r2SCAN predicts that rhombohedral Mo2TaVC4 in R-3m (in the unit cell of Ti2TaVC4) has a calculated E_gap of 0.00 eV.